First-principles data

compound  space group  system  method  theoretical E_g [eV]
KLiCdTe2  I-4m2  on the lattice of KLiMgTe2  HSE06  2.20